## HCOOH* → COOH* + H* on Ru(0001) at an hfac precoverage of 1.3 nm⁻², 1.59 nm² cell, hfac: hexafluoroacetylacetonate
harmonic transition-state theory on optB88-vdW//rev-vdW-DF2 results
remark: the same calculation in rev-vdW-DF2 missed its lab check on clean surfaces' barriers; any barrier to entering the layer is left out
log10 of the reactive sticking coefficient at 300 °C, neglecting site blocking by the layer: 0.0

## CH₂CH₂CO* → CHCH₂CO* + H* on Ir(100)
rev-vdW-DF2 results
remark: this method missed its lab check
activation energy (E_a) relative to the adsorbed reactant state: 0.36 eV

## alpha-Al2O3 [R-3c], Hg on Al's site, net spin 0 μB at charge -1 and 1 μB at charge -2
HISS results
remark: such values missed their lab check
FWHM at 0 K of the luminescence from hole capture by a centre of charge -2: 0.70 eV

## hydroxylated monoclinic HfO₂ (1̄11) with terminal OH, bridging OH and H₂O densities of 2.3, 2.3 and 2.3 nm⁻² respectively, reaction O-H* + SiH3(NiPr2) → O-SiH3* + HNiPr2 (first ligand exchange), slab model with a 1.31 nm² lateral cell
transition-state theory on HSE06-D3(BJ)//r²SCAN+rVV10 results
remark: r2SCAN+rVV10 missed its lab check on barriers; a higher saddle may lie on the way; the products lie above the transition state
lg(k/s⁻¹), adsorbed state → TS, at 100 °C: 10.5
lg(k/s⁻¹), adsorbed state → TS, at 200 °C: 10.8
lg(k/s⁻¹), adsorbed state → TS, at 300 °C: 10.9
lg(k/s⁻¹), adsorbed state → TS, at 400 °C: 11.0

## clean (010)-oriented NiSi surface (Pnma convention, b shorter than a and c), surface Ni atom (bonded to 4 Si, and to 2 C of the adsorbate; 0.3 Å above the adsorbate-free surface's top heavy atom) beside intact adsorbed pyrrole, θ = 0.89 nm⁻²
PBEsol ΔSCF on r²SCAN+rVV10 geometries results
remark: its lab check passed, but had no case like this; the thin slab distorts; the surface is metastable, as it has a lower form
Ni 2p3/2 binding energy shift relative to the substrate peak: -0.46 eV

## Al₃Ni₂ [No. 164], Mo diffusion via vacancies, substitutional on the Ni site, paired with a Ni vacancy, chemical potentials limited by the elemental phases or spontaneous vacancy formation, competing compounds neglected
RPBE on r²SCAN geometries results
remark: the same calculation in r2SCAN missed its lab check; an upper bound; diffusion in real samples may be far faster
activation energy of diffusion with equilibrium vacancies, Ni-rich: 3.38 eV
activation energy of diffusion with equilibrium vacancies, Al-rich: 1.89 eV

## reaction Rh(C2H4)2(acac)* → Rh(C2H4)(acac)* + C2H4* on Rh(211) precovered with 7.9 O per nm², 1.78 nm² cell, acac: acetylacetonate
optB88-vdW//rev-vdW-DF2 results
remark: the same calculation in rev-vdW-DF2 missed its lab check on clean surfaces' barriers; the surface itself rearranges; any barrier to entering the layer is left out; DFT didn't follow the whole path
transition-state energy relative to the gas-phase reactant: -0.75 eV

## the reactant complex of the gas-phase protolysis WO2(NH2)Cl + NH3 → WO2(NH2)2 + HCl, singlet
r²SCAN-D4//ωB97X-D3(BJ) results
remark: not checked against measurements
ΔH(298 K) relative to separated reactants: -67.8 kJ mol⁻¹

## tungsten carbide [No. 187], In diffusion via vacancies, replacing tungsten, with a tungsten-site vacancy as its partner
PBEsol on r²SCAN geometries results
remark: not checked against measurements
impurity–vacancy binding energy (positive if attractive): 0.91 eV

## fluorinated m-ZrO₂(1̄11) with 18.0 F/nm², reaction Zr* + F* + Htfac(g) → Zr(tfac)* + HF(g) (tfac = trifluoroacetylacetonate) at a top Zr atom (originally bonded to 6 F; already out on the surface, 6.4 Å from its lattice site), restructured surface, 1.33 nm² supercell
ωB97M-V//r²SCAN+rVV10 results
remark: not checked against measurements; the surface has many rebuilt forms, and lower ones may exist; the surface is metastable, as it has a lower form
ligand uptake energy (negative = exothermic): -1.17 eV

## missing O atom with 2 H atoms added, near the boundary of amorphous SiO₂ on amorphous InGaZnO₄, a-InGaZnO₄ side of interface 2, d = 3.1 Å
r²SCAN results
remark: one site in one model; a lower structure may be missing; the passivant doesn't stay bonded at the defect; an unsure charge correction; not checked against measurements
total detachment energy of 2 H to free atoms, Fermi level at the valence band edge of amorphous InGaZnO₄: 8.67 eV
E_B (positive = exothermic binding) from 2 atomic H, midgap E_F in a-InGaZnO₄: 7.16 eV

## perovskite (SrTiO₃)_8 containing 2 Sr-site Bi and 2 Ti-site Sc, Cc structure, single quasi-random supercell, no applied stress, pseudo-cubic axes a, b, c from shortest to longest
PBEsol on r²SCAN+rVV10 geometries results
remark: not checked against measurements
mean Born effective charge Z*_aa of Bi: 4.63 e
average Born effective charge of Bi along the b axis: 4.17 e
mean cc component of the Born effective charge tensor of Bi: 4.17 e
mean Born effective charge Z*_aa of Sr: 2.48 e
average Born effective charge of Sr along the b axis: 2.67 e
mean cc component of the Born effective charge tensor of Sr: 2.67 e